Relaxed structures from a DFT study of Sn on Ga's site at the As core of the Lomer edge dislocation in GaAs (F-43m)

They can include metastable forms and reference structures, such as a clean host or a free molecule. Learned potentials proposed many of the starting structures, and made any amorphous part.

The defect in the dipole's cell (As280Ga279Sn, charge +1), relaxed in r2SCAN:
560
Lattice="19.9079 -20.1493 -2.0116 19.9108 20.1493 1.9971 0 0 16.0337" pbc="T T T"
Ga 19.977 -17.954 0.047
As 18.078 -16.498 -0.005
As 22.069 -16.548 -0.002
Ga 24.431 -12.279 -0.008
Ga 20.44 -12.243 -0.006
Ga 16.544 -12.134 -0.005
Ga 12.629 -11.974 -0.005
As 26.51 -10.884 -0.01
As 18.531 -10.75 -0.007
As 22.453 -10.81 -0.009
As 10.613 -10.672 -0.004
As 14.636 -10.675 -0.006
Ga 8.635 -6.676 -0.003
Ga 12.598 -6.673 -0.005
Ga 16.496 -6.563 -0.006
Ga 20.364 -6.475 -0.008
Ga 24.37 -6.47 -0.01
Ga 28.454 -6.386 -0.011
Ga 32.56 -6.394 -0.012
As 10.615 -5.361 -0.004
As 6.729 -5.224 -0.003
As 14.503 -5.224 -0.005
As 18.353 -5.037 -0.008
As 22.314 -5.028 -0.009
As 26.349 -4.978 -0.011
As 34.68 -4.995 -0.013
As 30.511 -4.861 -0.012
Ga 9.406 -1.241 -0.005
Ga 11.839 -1.241 -0.004
Ga 1.608 -0.77 -0.001
Ga 5.577 -0.826 -0.001
Ga 15.679 -0.823 -0.007
Ga 19.69 -0.744 -0.008
Ga 23.723 -0.7 -0.009
Sn 37.368 -0.684 -0.015
Ga 27.809 -0.623 -0.01
Ga 33.159 -0.648 -0.013
As 19.572 -19.4 2.009
Ga 18.293 -15.082 2.006
Ga 22.267 -15.126 2.006
As 20.331 -13.667 1.998
As 24.353 -13.731 1.997
As 16.475 -13.512 1.999
Ga 18.529 -9.357 1.998
Ga 22.451 -9.364 1.995
Ga 26.494 -9.395 1.994
Ga 30.516 -9.409 1.994
Ga 10.615 -9.33 2
Ga 14.625 -9.33 1.998
As 8.606 -8.016 2.001
As 12.623 -8.015 1.999
As 16.577 -7.931 1.998
As 20.469 -7.898 1.996
As 24.461 -7.929 1.994
As 28.506 -7.879 1.994
Ga 10.617 -4.029 2
Ga 6.851 -3.866 2.001
Ga 14.388 -3.864 1.999
Ga 18.159 -3.625 1.996
Ga 22.125 -3.597 1.995
Ga 34.764 -3.559 1.999
Ga 26.209 -3.524 1.994
Ga 30.488 -3.375 1.996
As 8.793 -2.51 2
As 12.441 -2.514 2.001
As 5.127 -2.213 2.003
As 16.11 -2.214 1.997
As 20.047 -2.148 1.996
As 24.053 -2.118 1.995
As 28.21 -2.025 1.995
As 32.798 -2.03 2.003
Ga 8.193 1.91 2.003
Ga 13.053 1.907 1.999
Ga 4.07 2.1 2.011
Ga 17.18 2.096 1.997
Ga 21.191 2.144 1.996
Ga 25.127 2.204 1.996
Ga 35.924 2.239 2.026
Ga 28.789 2.681 1.996
Ga 32.256 2.686 1.998
As 10.618 3.106 2.001
As 6.248 3.469 2.003
As 14.993 3.466 1.998
As 19.097 3.582 1.997
As 23.067 3.635 1.996
As 26.768 3.931 1.995
As 34.273 3.948 1.996
As 30.522 4.279 1.993
Ga 8.598 7.716 2.001
Ga 12.631 7.714 2
Ga 16.71 7.861 1.998
Ga 20.704 7.896 1.997
Ga 24.598 8.005 1.995
Ga 28.51 8.171 1.994
As 10.614 9.239 2
As 14.629 9.261 1.999
As 18.689 9.333 1.998
As 22.611 9.393 1.995
As 26.503 9.47 1.994
Ga 24.649 13.582 1.995
Ga 16.763 13.668 1.998
Ga 20.783 13.666 1.997
As 18.824 15.116 1.997
As 22.79 15.111 1.996
As 36.979 -2.192 2.099
Ga 19.959 -17.989 4.012
As 22.052 -16.56 4.002
As 18.077 -16.507 4.003
Ga 24.432 -12.278 4.001
Ga 20.44 -12.243 4.002
Ga 16.544 -12.134 4.004
Ga 12.628 -11.973 4.005
As 26.511 -10.883 3.999
As 18.531 -10.75 4.002
As 22.453 -10.81 3.999
As 10.612 -10.671 4.005
As 14.636 -10.675 4.003
Ga 8.635 -6.676 4.005
Ga 12.598 -6.673 4.003
Ga 16.497 -6.563 4.002
Ga 20.364 -6.474 4
Ga 24.371 -6.47 3.999
Ga 28.457 -6.384 3.999
Ga 32.566 -6.39 4.001
As 10.615 -5.361 4.004
As 6.729 -5.224 4.006
As 14.503 -5.224 4.003
As 18.353 -5.037 4.001
As 22.315 -5.027 4
As 26.35 -4.977 3.998
As 34.684 -4.991 4.01
As 30.514 -4.861 4.001
Ga 9.403 -1.239 4.004
Ga 11.836 -1.24 4.005
Ga 5.564 -0.823 4.009
Ga 15.679 -0.823 4.002
Ga 1.559 -0.741 4.016
Ga 19.69 -0.744 4.001
Ga 23.724 -0.7 4
Ga 37.335 -0.67 4.042
Ga 27.811 -0.622 4
Ga 33.218 -0.62 4.003
As 7.755 0.53 4.007
As 13.483 0.528 4.003
As 3.687 0.696 4.011
As 17.555 0.694 4.001
As 21.585 0.744 4
As 25.62 0.815 4
As 35.427 0.821 4
As 29.281 1.339 3.998
As 31.768 1.349 4
Ga 10.617 4.631 4.005
Ga 6.406 4.912 4.008
Ga 14.831 4.907 4.003
Ga 18.884 5.005 4.001
Ga 22.851 5.051 4
Ga 26.679 5.304 3.999
Ga 34.369 5.319 4.004
Ga 30.524 5.579 3.998
As 8.583 6.213 4.005
As 12.651 6.211 4.004
As 16.795 6.409 4.002
As 20.813 6.474 4.001
As 24.664 6.628 3.999
As 28.514 6.837 3.998
As 32.53 6.843 3.998
Ga 14.638 10.749 4.003
Ga 18.69 10.776 4.002
Ga 22.615 10.785 3.999
Ga 26.517 10.815 3.999
As 16.677 12.214 4.003
As 20.672 12.246 4.002
As 24.564 12.215 3.999
As 12.623 12.266 4.006
Ga 19.048 16.522 4.011
Ga 22.995 16.518 4.003
As 21.104 18.002 4.006
As 19.562 -19.403 6.005
Ga 18.293 -15.086 6.005
Ga 22.262 -15.133 6.004
As 20.331 -13.668 6.004
As 24.35 -13.734 6.003
As 16.476 -13.514 6.006
Ga 18.529 -9.356 6.006
Ga 22.452 -9.364 6.003
Ga 26.496 -9.394 6.003
Ga 30.518 -9.408 6.002
Ga 10.615 -9.329 6.008
Ga 14.625 -9.329 6.006
As 8.605 -8.016 6.01
As 12.623 -8.014 6.007
As 16.577 -7.931 6.007
As 20.469 -7.897 6.004
As 24.461 -7.929 6.003
As 28.507 -7.878 6.003
Ga 10.617 -4.029 6.008
Ga 6.85 -3.865 6.01
Ga 14.388 -3.864 6.008
Ga 18.159 -3.625 6.005
Ga 22.126 -3.596 6.004
Ga 26.213 -3.522 6.002
Ga 34.821 -3.519 6.005
Ga 30.509 -3.364 6.002
As 8.793 -2.511 6.008
As 12.441 -2.514 6.009
As 5.126 -2.214 6.012
As 16.11 -2.214 6.006
As 20.047 -2.148 6.005
As 24.055 -2.119 6.004
As 36.995 -2.123 6.011
As 28.216 -2.025 6.003
As 32.821 -2.024 6.003
Ga 8.189 1.91 6.011
Ga 13.052 1.907 6.007
Ga 4.062 2.102 6.015
Ga 17.18 2.096 6.005
Ga 21.191 2.144 6.004
Ga 25.127 2.204 6.004
Ga 35.926 2.217 6.005
Ga 28.792 2.679 6.003
Ga 32.259 2.687 6.004
As 10.617 3.105 6.009
As 6.245 3.468 6.011
As 14.993 3.466 6.007
As 19.097 3.582 6.006
As 23.067 3.635 6.005
As 26.77 3.93 6.002
As 34.281 3.938 6.001
As 30.523 4.278 6.001
Ga 8.598 7.716 6.01
Ga 12.632 7.714 6.008
Ga 16.71 7.862 6.006
Ga 20.704 7.896 6.005
Ga 24.598 8.005 6.003
Ga 28.51 8.171 6.002
As 10.615 9.239 6.01
As 14.629 9.262 6.008
As 18.689 9.333 6.007
As 22.611 9.393 6.004
As 26.503 9.47 6.003
Ga 24.65 13.582 6.004
Ga 16.765 13.671 6.008
Ga 20.785 13.662 6.01
As 18.83 15.109 6.017
As 22.791 15.109 6.007
Ga 19.959 -17.989 7.998
As 22.052 -16.56 8.006
As 18.077 -16.507 8.007
Ga 24.432 -12.278 8.005
Ga 20.44 -12.243 8.007
Ga 16.544 -12.134 8.008
Ga 12.628 -11.973 8.01
As 26.511 -10.883 8.006
As 18.531 -10.75 8.01
As 22.453 -10.81 8.007
As 10.613 -10.671 8.012
As 14.636 -10.675 8.01
Ga 8.635 -6.675 8.014
Ga 12.598 -6.673 8.011
Ga 16.497 -6.563 8.011
Ga 20.365 -6.474 8.008
Ga 24.372 -6.469 8.007
Ga 28.46 -6.381 8.006
Ga 32.575 -6.382 8.005
As 10.615 -5.361 8.012
As 6.729 -5.224 8.014
As 14.503 -5.224 8.012
As 18.354 -5.037 8.009
As 22.316 -5.027 8.008
As 26.352 -4.977 8.006
As 34.692 -4.979 8.004
As 30.519 -4.857 8.005
Ga 9.403 -1.238 8.012
Ga 11.836 -1.24 8.013
Ga 5.562 -0.822 8.015
Ga 15.679 -0.823 8.01
Ga 1.552 -0.739 8.016
Ga 19.69 -0.743 8.009
Ga 23.724 -0.7 8.008
Ga 37.329 -0.689 8.003
Ga 27.812 -0.621 8.006
Ga 33.228 -0.617 8.004
As 7.755 0.53 8.014
As 13.483 0.528 8.011
As 3.684 0.695 8.016
As 17.555 0.694 8.009
As 21.585 0.744 8.008
As 25.62 0.815 8.008
As 35.431 0.82 8.003
As 29.282 1.339 8.006
As 31.769 1.347 8.005
Ga 10.617 4.631 8.013
Ga 6.405 4.911 8.014
Ga 14.831 4.907 8.011
Ga 18.884 5.005 8.01
Ga 22.851 5.051 8.009
Ga 26.68 5.303 8.006
Ga 34.372 5.313 8.004
Ga 30.524 5.579 8.005
As 8.582 6.212 8.013
As 12.651 6.211 8.012
As 16.795 6.409 8.011
As 20.813 6.474 8.009
As 24.665 6.628 8.007
As 28.514 6.836 8.006
As 32.533 6.839 8.004
Ga 14.639 10.751 8.012
Ga 18.689 10.777 8.011
Ga 22.616 10.783 8.009
Ga 26.517 10.814 8.007
As 16.678 12.216 8.013
As 20.674 12.243 8.012
As 24.565 12.214 8.008
As 12.625 12.267 8.016
Ga 22.991 16.522 8.01
Ga 19.022 16.553 8.014
As 21.101 18.001 8.011
As 19.572 -19.4 10.001
Ga 18.292 -15.082 10.004
Ga 22.267 -15.126 10.002
As 20.331 -13.667 10.011
As 24.353 -13.731 10.009
As 16.475 -13.512 10.013
Ga 18.529 -9.356 10.013
Ga 22.451 -9.364 10.011
Ga 26.495 -9.395 10.01
Ga 30.518 -9.408 10.008
Ga 10.615 -9.33 10.017
Ga 14.626 -9.329 10.014
As 8.606 -8.017 10.018
As 12.623 -8.015 10.016
As 16.577 -7.931 10.015
As 20.469 -7.898 10.013
As 24.461 -7.929 10.011
As 28.507 -7.879 10.009
Ga 10.617 -4.029 10.017
Ga 6.85 -3.865 10.017
Ga 14.388 -3.864 10.016
Ga 18.159 -3.625 10.013
Ga 22.126 -3.596 10.012
Ga 26.213 -3.522 10.01
Ga 34.821 -3.519 10.004
Ga 30.509 -3.364 10.008
As 8.793 -2.511 10.016
As 12.441 -2.513 10.017
As 5.126 -2.214 10.019
As 16.11 -2.214 10.014
As 20.047 -2.148 10.013
As 24.055 -2.119 10.012
As 36.995 -2.123 9.994
As 28.216 -2.025 10.01
As 32.821 -2.024 10.005
Ga 8.189 1.91 10.018
Ga 13.052 1.907 10.015
Ga 4.062 2.102 10.017
Ga 17.18 2.096 10.013
Ga 21.191 2.144 10.013
Ga 25.127 2.205 10.012
Ga 35.926 2.217 10
Ga 28.792 2.679 10.009
Ga 32.259 2.687 10.006
As 10.617 3.105 10.017
As 6.245 3.468 10.018
As 14.993 3.466 10.015
As 19.097 3.582 10.014
As 23.067 3.635 10.013
As 26.769 3.93 10.011
As 34.281 3.938 10.007
As 30.523 4.278 10.009
Ga 8.598 7.716 10.017
Ga 12.632 7.714 10.016
Ga 16.71 7.861 10.015
Ga 20.704 7.896 10.013
Ga 24.599 8.004 10.011
Ga 28.511 8.171 10.01
As 10.614 9.239 10.017
As 14.63 9.262 10.016
As 18.689 9.333 10.015
As 22.612 9.391 10.012
As 26.503 9.469 10.011
Ga 24.649 13.582 10.011
Ga 16.766 13.678 10.015
Ga 20.78 13.67 10.014
As 18.828 15.119 10.014
As 22.791 15.11 10.013
Ga 19.978 -17.953 11.963
As 18.078 -16.498 12.015
As 22.069 -16.547 12.009
Ga 24.431 -12.279 12.014
Ga 20.44 -12.243 12.015
Ga 16.544 -12.134 12.017
Ga 12.629 -11.974 12.02
As 26.511 -10.884 12.014
As 18.531 -10.75 12.018
As 22.453 -10.81 12.015
As 10.613 -10.672 12.021
As 14.636 -10.675 12.019
Ga 8.635 -6.676 12.022
Ga 12.598 -6.673 12.02
Ga 16.497 -6.563 12.019
Ga 20.364 -6.474 12.017
Ga 24.371 -6.47 12.015
Ga 28.457 -6.384 12.013
Ga 32.567 -6.39 12.009
As 10.615 -5.361 12.021
As 6.73 -5.225 12.021
As 14.503 -5.224 12.02
As 18.353 -5.037 12.018
As 22.315 -5.027 12.016
As 26.35 -4.977 12.014
As 34.684 -4.99 11.999
As 30.514 -4.861 12.01
Ga 9.403 -1.239 12.02
Ga 11.837 -1.24 12.021
Ga 5.564 -0.823 12.022
Ga 15.679 -0.823 12.018
Ga 1.559 -0.741 12.016
Ga 19.69 -0.743 12.017
Ga 23.724 -0.7 12.016
Ga 37.334 -0.669 11.961
Ga 27.811 -0.622 12.012
Ga 33.218 -0.62 12.006
As 7.755 0.53 12.022
As 13.483 0.528 12.019
As 3.687 0.696 12.021
As 17.555 0.694 12.018
As 21.585 0.744 12.017
As 25.62 0.815 12.016
As 35.427 0.821 12.005
As 29.281 1.339 12.014
As 31.768 1.349 12.01
Ga 10.617 4.631 12.02
Ga 6.406 4.912 12.021
Ga 14.831 4.907 12.019
Ga 18.884 5.005 12.018
Ga 22.851 5.051 12.017
Ga 26.679 5.304 12.014
Ga 34.369 5.319 12.005
Ga 30.524 5.579 12.013
As 8.583 6.213 12.021
As 12.652 6.211 12.02
As 16.795 6.409 12.019
As 20.813 6.474 12.018
As 24.665 6.628 12.016
As 28.514 6.837 12.015
As 32.53 6.843 12.011
Ga 14.639 10.751 12.02
Ga 18.69 10.777 12.019
Ga 22.616 10.783 12.015
Ga 26.517 10.814 12.016
As 16.678 12.216 12.018
As 20.674 12.243 12.014
As 24.565 12.214 12.015
As 12.625 12.268 12.018
Ga 22.991 16.522 12.016
Ga 19.023 16.553 12.014
As 21.101 18.001 12.015
As 36.98 -2.192 13.905
As 19.703 -19.323 14.021
Ga 18.295 -15.081 14.022
Ga 22.264 -15.127 14.021
As 20.332 -13.666 14.021
As 24.352 -13.733 14.02
As 16.476 -13.512 14.023
Ga 18.529 -9.357 14.022
Ga 22.451 -9.365 14.02
Ga 26.495 -9.395 14.019
Ga 30.517 -9.409 14.017
Ga 10.615 -9.33 14.025
Ga 14.625 -9.329 14.023
As 8.606 -8.016 14.026
As 12.623 -8.015 14.024
As 16.577 -7.931 14.023
As 20.469 -7.898 14.021
As 24.461 -7.929 14.019
As 28.506 -7.879 14.018
Ga 10.617 -4.029 14.025
Ga 6.851 -3.866 14.025
Ga 14.388 -3.864 14.024
Ga 18.159 -3.625 14.022
Ga 22.125 -3.597 14.02
Ga 34.766 -3.558 14.01
Ga 26.209 -3.524 14.019
Ga 30.488 -3.374 14.015
As 8.793 -2.51 14.024
As 12.441 -2.514 14.025
As 5.128 -2.213 14.027
As 16.11 -2.214 14.023
As 20.047 -2.148 14.022
As 24.053 -2.118 14.02
As 28.21 -2.025 14.018
As 32.798 -2.03 14.005
Ga 8.193 1.91 14.025
Ga 13.052 1.907 14.023
Ga 4.07 2.1 14.022
Ga 17.18 2.096 14.022
Ga 21.19 2.144 14.021
Ga 25.127 2.204 14.02
Ga 35.924 2.239 13.98
Ga 28.789 2.68 14.016
Ga 32.256 2.686 14.012
As 10.618 3.106 14.025
As 6.248 3.469 14.026
As 14.993 3.465 14.024
As 19.097 3.582 14.022
As 23.067 3.635 14.021
As 26.768 3.931 14.019
As 34.273 3.948 14.012
As 30.522 4.279 14.018
Ga 8.598 7.716 14.025
Ga 12.632 7.714 14.024
Ga 16.71 7.862 14.023
Ga 20.704 7.896 14.022
Ga 24.598 8.005 14.02
Ga 28.51 8.171 14.019
As 10.614 9.239 14.024
As 14.629 9.262 14.024
As 18.689 9.333 14.023
As 22.611 9.393 14.021
As 26.503 9.47 14.02
Ga 24.65 13.582 14.019
Ga 16.765 13.671 14.023
Ga 20.785 13.662 14.018
As 18.831 15.109 14.011
As 22.791 15.109 14.019
As 7.762 0.531 16.031
As 13.483 0.528 16.028
As 3.704 0.7 16.033
As 17.555 0.694 16.026
As 21.584 0.744 16.025
As 25.619 0.816 16.025
As 35.331 0.9 16.02
As 29.273 1.343 16.023
As 31.758 1.353 16.022
Ga 10.617 4.631 16.029
Ga 6.405 4.911 16.031
Ga 14.831 4.907 16.028
Ga 18.884 5.005 16.026
Ga 22.851 5.051 16.026
Ga 26.679 5.304 16.023
Ga 34.372 5.317 16.021
Ga 30.524 5.579 16.022
As 8.582 6.213 16.03
As 12.651 6.211 16.029
As 16.795 6.409 16.027
As 20.813 6.474 16.026
As 24.665 6.628 16.024
As 28.514 6.837 16.023
As 32.532 6.841 16.021
Ga 14.638 10.749 16.028
Ga 18.69 10.776 16.027
Ga 22.615 10.785 16.025
Ga 26.516 10.815 16.024
As 16.677 12.214 16.027
As 20.672 12.246 16.026
As 24.564 12.215 16.024
As 12.624 12.267 16.027
Ga 19.049 16.522 16.017
Ga 22.995 16.517 16.024
As 21.104 18.002 16.02
